{"compound": "CoIr3C", "space_group": "P4/mmm, No. 123", "method": "PET-OMat-S (machine-learned potential)", "remark": "doubtful: the cell and its end members may not have kept one structure", "energy of mixing from Co4C and Ir4C in the Pm-3m structure [meV/atom]": -51.33}